{"compound": "TaMo", "space_group": "Pm-3m, No. 221", "method": "r2SCAN", "bulk modulus K [GPa]": 241}
{"compound": "Ca2BiMnTe4", "space_group": "Imma, No. 74", "method": "r2SCAN", "bulk modulus K [GPa]": 46}
{"compound": "Sc3MgZr4VTc15", "space_group": "P3m1, No. 156", "method": "PBEsol", "bulk modulus K [GPa]": 212}
{"compound": "Os11IrSi12", "space_group": "P1, No. 1", "method": "r2SCAN", "bulk modulus K [GPa]": 210}
{"compound": "FePdSi", "space_group": "P-62m, No. 189", "method": "r2SCAN", "bulk modulus K [GPa]": 168}
{"compound": "K2MgAu2", "space_group": "Immm, No. 71", "method": "r2SCAN+rVV10", "bulk modulus K [GPa]": 32}
{"compound": "Ir4Zn3Al", "space_group": "Im-3m, No. 229", "method": "r2SCAN", "bulk modulus K [GPa]": 239}
{"compound": "MnZr(BO3)2", "space_group": "R-3, No. 148", "method": "r2SCAN+U", "bulk modulus K [GPa]": 146}
{"compound": "TlInS2-II", "space_group": "R-3m", "method": "PBEsol", "bulk modulus K [GPa]": 55}
{"compound": "BaSe2", "space_group": "C2221, No. 20", "method": "r2SCAN+rVV10", "bulk modulus K [GPa]": 35}
{"compound": "Ti3TaN4", "space_group": "R-3m, No. 166", "method": "r2SCAN", "bulk modulus K [GPa]": 306}
{"compound": "BaHgGeTe4", "space_group": "Ama2, No. 40", "method": "r2SCAN", "bulk modulus K [GPa]": 24}
{"compound": "PtSnO4", "space_group": "I4/m, No. 87", "method": "r2SCAN", "bulk modulus K [GPa]": 60}
{"compound": "RaLa4Ti4O15", "space_group": "P-3c1, No. 165", "method": "r2SCAN", "bulk modulus K [GPa]": 165}
{"compound": "monoclinic ZrO2", "space_group": "P21/c", "observed": "bulk modulus 210 GPa (ZrO2 type, 7-coordinated)", "method": "r2SCAN+rVV10", "bulk modulus K [GPa]": 170}
{"compound": "Na3Te2Br", "space_group": "R-3c, No. 167", "method": "r2SCAN+rVV10", "bulk modulus K [GPa]": 22}
{"compound": "RbGeF3", "space_group": "Pna21, No. 33", "method": "r2SCAN", "bulk modulus K [GPa]": 12}
{"compound": "Ho3Ni2TaO9", "space_group": "P21/c, No. 14", "method": "r2SCAN+U", "bulk modulus K [GPa]": 183}
{"compound": "KBa6In2O6", "space_group": "I4/mmm, No. 139", "method": "PBEsol", "bulk modulus K [GPa]": 51}
{"compound": "bismuthinite (Bi2S3)", "observed": "bulk modulus 36.6 GPa", "method": "r2SCAN+rVV10", "bulk modulus K [GPa]": 36}
{"compound": "Li2BeSnTe4", "space_group": "Pm, No. 6", "method": "r2SCAN+rVV10", "bulk modulus K [GPa]": 29}
{"compound": "Mg2VO3", "space_group": "C2/m, No. 12", "method": "r2SCAN+U", "bulk modulus K [GPa]": 173}
{"compound": "VW2Se2S2", "space_group": "P-1, No. 2", "method": "r2SCAN+rVV10", "bulk modulus K [GPa]": 110}
{"compound": "LiMgPtAuSb2", "space_group": "Pmm2, No. 25", "method": "r2SCAN+rVV10", "bulk modulus K [GPa]": 86}